compound, space group, system, method, remark, result
tetragonal Hf8Sn(101), I4/mmm, 7.8 Å film, r2SCAN meta-GGA, -, mean NN distance 2.968 Å; slab thickness between the outermost nuclei 6.184 Å; shortest nearest-neighbor distance 2.939 Å
trigonal Pb2CdI6, P-31m, -, rev-vdW-DF2, -, elastic constant C13 7.59 GPa; elastic constant C33 16.74 GPa; elastic constant C44 4.61 GPa; Poisson's ratio from the Hill-averaged bulk and shear moduli 0.296
tetragonal zircon BiVO4, I41/amd, "W substituting for V, 25% W", M08-HX, -, calculated largest gap near E_F 2.557 eV; calculated HOMO-LUMO gap 0.000 eV; total spin moment per cell 1 μB; largest local spin magnetic moment μ_spin 0.592 μB
tetragonal WIr2Al(110), P4/mmm, 6.0 Å film, HSE06 hybrid DFT, doubtful: it includes the strain energy of another functional's geometry, γ_surf 3.25 J/m^2
trigonal FrAg3S2, P-3m1, -, HSE06 hybrid DFT, -, calculated largest gap near E_F 3.035 eV; calculated HOMO-LUMO gap 3.035 eV
ScInTe2, R-3m, "(11-20) surface, 10.4 Å film", N12, -, D(E) averaged from about 0.2 eV below to about 0.2 eV above E_F 0.281 states/eV per atom
Ca3Mg2Ag, P4/mmm, "(110) surface, 10.5 Å film", r2SCAN+D3(BJ), -, electron work function 3.01 eV
trigonal Ta2Ti2Cu3, P3m1, -, r2SCAN meta-GGA, -, mean atomic volume 14.7 Å³ per atom
trigonal BaLaAu2Sn2, P-3m1, -, PET-OMat-S (machine-learned potential), -, elastic constant C44 18.47 GPa; Poisson's ratio from the Hill-averaged bulk and shear moduli 0.297; aggregate compressional wave velocity V_P 3.072 km s⁻¹; transverse sound velocity v_t of the polycrystalline aggregate 1.650 km s⁻¹; θ_D from elastic constants 178.3 K
monoclinic HfSeTe, Pm, "two-dimensional crystal, 1 layer", MS-B86bl, -, electron work function 4.79 eV
YRh2Sn, P63/mmc, "(10-10) surface, 7.7 Å film", r2SCAN+D3(BJ), -, γ_surf 2.02 J/m^2
hexagonal YScPt4Al2, P-6m2, "Al-site Sn, 1 in 8", HSE06 hybrid DFT, -, substitutional energy 0.88 eV